DFT results

1. NH₂/NH-terminated amorphous Si₃N₄ (4.3 NH₂/nm², 4.3 NH/nm²), reaction [C2H2N3]* + Ru(EtCp)2 → EtCp* + [C2H2N3]Ru(EtCp) (Ru(EtCp)2 = bis(ethylcyclopentadienyl)ruthenium) at a full inhibitor layer of 1,2,4-triazole (bound by triazole + NH2* → C2H2N3* + NH3; 3.4 per nm²), 1.16 nm² cell, gas at 10 Pa: transition-state theory on HSE06-D3(BJ)//r2SCAN+rVV10 (remark: not checked against measurements; from a constrained structure, not a true saddle; its edge-sharing tetrahedra may be unusually reactive; one patch of a glass that a learned potential made; the slab has a lower form; with estimated vibrations) log10 of the rate constant from the adsorbed state in s⁻¹ at 250 °C -38.2
2. amorphous SiO₂ surface with an OH density of 4.1 nm⁻², reaction O-[C4H12NSi]* + HfI4 → O-HfI3* + [C4H12NSi]I at a full inhibitor layer of bis(dimethylamino)dimethylsilane (bound by SiMe2(NMe2)2 + H* → SiC4H12N* + C2H7N; 2.1 per nm²), less one molecule per cell,, 1.45 nm² cell, gas at 10 Pa: transition-state theory on rev-vdW-DF2//r2SCAN+rVV10 (remark: not checked against measurements; one patch of a glass that a learned potential made; the reference layer relaxed to a lower form; the slab has a lower form; with estimated vibrations) log10 of the rate constant from the adsorbed state in s⁻¹ at 250 °C -2.5
3. amorphous HfO₂ surface with an OH density of 6.7 nm⁻², reaction HfI4 → HfI3* + I*, 1.19 nm² cell, gas at 10 Pa: transition-state theory on HSE06-D3(BJ)//r2SCAN+rVV10 (remark: r2SCAN+rVV10 missed its lab check on sticking probabilities; one patch of a glass that a learned potential made) log10 of the rate constant from the adsorbed state in s⁻¹ at 250 °C 5.7
4. amorphous Al₂O₃ surface with an OH density of 7.2 nm⁻², reaction Mo(CO)6 → Mo(CO)5* + CO at a full inhibitor layer of butanoic acid (bound by nPrCOOH + OH* → C4H7O2* + H2O; 4.5 per nm²), 1.11 nm² cell, gas at 10 Pa: transition-state theory on rev-vdW-DF2//r2SCAN+rVV10 (remark: not checked against measurements; a surface atom is drawn up, over an unknown barrier; from a constrained structure, not a true saddle; one patch of a glass that a learned potential made; the slab has a lower form; with estimated vibrations) log10 of the rate constant from the adsorbed state in s⁻¹ at 250 °C -38.1
5. bare W(110), reaction [C5H7O2]* + Hf(OtBu)4 → OtBu* + [C5H7O2]Hf(OtBu)3* (Hf(OtBu)4 = tetrakis(tert-butoxo)hafnium) at a full inhibitor layer of acetylacetone (enol) (bound by Hacac → C5H7O2* + ½ H2; 2.7 per nm²), 1.48 nm² cell, gas at 10 Pa: transition-state theory on optB88-vdW//r2SCAN+rVV10 (remark: not checked against measurements; from a constrained structure, not a true saddle; with estimated vibrations) log10 of the rate constant from the adsorbed state in s⁻¹ at 250 °C -44.4